1. orthorhombic RePd2PtO6 (space group Cmmm): GGA-PBEsol (remark: without LO-TO splitting) highest zone-center phonon frequency 619 cm-1
2. monoclinic BaCO3 (space group P21/m): r²SCAN density 4.178 g/cm³, mean distance to the nearest neighbour 1.572 Å, lattice constant a 4.553 Å, lattice constant b 5.298 Å, β of the conventional cell 109.0 °, mean distance from the C site to its 3 nearest neighbours 1.289 Å; vs experiment: BaCO3 (Pnma): density = 4.29 g/cm³ (293 K)
3. tetragonal CdSn3S4 (space group P4/mmm): LDA volume 22 Å³/atom
4. MgCdSSe (space group Pmm2), -0.8% biaxial strain in the (010) plane: BEEF-vdW volume 26 Å³/atom
5. tetragonal ordered Ge0.5Si0.5O2 (space group I41md), uniaxially strained by +1% along [110]: PBE0 calculated smallest direct gap 5.978 eV
6. tetragonal SrRh2GeP (space group I4mm): optB88-vdW (remark: doubtful: it relaxed to a cell whose proportions differ from the given one's by over 8%) density of states within about 0.2 eV of the Fermi level 0.448 states/eV per atom
7. wurtzite ZnS, shear strain of +2.25% between the [0001] and [11-20] directions: r²SCAN mean lattice thermal conductivity at 300 K 33.92 W/(m K), lattice thermal conductivity across the c axis at 300 K 33.32 W/(m K), lattice thermal conductivity along the c axis at 300 K 35.13 W/(m K), mean lattice thermal conductivity at 300 K with a single isotope of each element 37.42 W/(m K); vs experiment: unstrained ZnS (cubic, F-43m): thermal conductivity = 0.27 W/(cm K) (300 K); unstrained ZnS (phase not stated): thermal conductivity = 0.26 W/(cm K), or 26 W/(m K) (300 K); unstrained ZnS (wurtzite, P63mc): thermal conductivity = 27 W/(m K) (in the basal plane)
8. AgHg2InSe3S (space group Cm): PET-OMat-S (machine-learned potential) bulk modulus 41 GPa
9. trigonal Mg5HgSe4Te2 (space group P3m1): HSE mean electron effective mass 0.17 m_e
10. cubic Sc3InS (space group Pm-3m): r²SCAN volume 22 Å³/atom
11. tetragonal TaRhNiCu (space group I-4m2): MACE-MPA-0 (machine-learned potential) shear modulus (Hill average) 94.23 GPa, Young's modulus (Hill average) 248.3 GPa, elastic constant C11 297.0 GPa, elastic constant C12 192.8 GPa, elastic constant C13 184.3 GPa, elastic constant C33 326.1 GPa
12. tetragonal Na3Hg2In3Te8 (space group P-4), under 1.5 GPa: HSE volume 36 Å³/atom
13. Hg2Zn3S2Te3 (space group R3m): PET-OMat-S (machine-learned potential) volume 28 Å³/atom
14. tetragonal CuGa3As2Te2 (space group P-4m2): r2SCAN+rVV10 volume 25 Å³/atom
15. tetragonal ScPd2Zn3 (space group P4mm): r²SCAN volume 15 Å³/atom
16. monoclinic PbZn5S4Te2 (space group Cm): GGA-PBEsol elastic Debye temperature 184.0 K